First-principles data

## the reaction MoO2F2* → MoO2F* + F* on Mo(110) precovered with 10.7 CO per nm², 1.12 nm² cell
RPBE//rev-vdW-DF2 results
remark: the barrier may be too high, as the path starts above the reactants' lowest state; the layer rearranges into a higher form than its reference, and a lower one may exist
ΔETS relative to the clean surface (gas-phase reference for both): 3.85 eV

## bond scission in CHC* to give CH* and a carbon adatom on Ir(111) with a pre-existing nitrogen adlayer of 5.8 atoms per nm², A = 1.03 nm²
optB88-vdW//rev-vdW-DF2 results
remark: the same calculation in rev-vdW-DF2 missed its lab check on clean surfaces' barriers; the clean surface's value is doubtful
ΔETS relative to the clean surface (gas-phase reference for both): 1.64 eV

## reaction Rh(acac)(cod)* + O* → Rh(CH3C(O)CHC(CH2)O)(cod)* + OH* on Rh(111) precovered with 7.6 O per nm², 1.57 nm² cell, acac: acetylacetonate, cod: 1,5-cyclooctadiene
RPBE//rev-vdW-DF2 results
remark: the layer has a lower arrangement that the search missed; the layer rearranges into a higher form than its reference, and a lower one may exist; the search may have missed a lower arrangement of the layer; the clean surface's cell may differ in width; it binds differently on the clean surface
ΔETS relative to the clean surface (gas-phase reference for both): 2.39 eV

## the reaction (CH3)3CNH2* → CH3C(CH2)(CH3)NH2* + H* on Ru(0001) precovered with 1.3 hfac per nm², 1.59 nm² cell, hfac: hexafluoroacetylacetonate
r2SCAN+rVV10//rev-vdW-DF2 results
remark: the same calculation in rev-vdW-DF2 missed its lab check on clean surfaces' barriers; the clean surface's cell may differ in width
ΔETS relative to the clean surface (gas-phase reference for both): -0.69 eV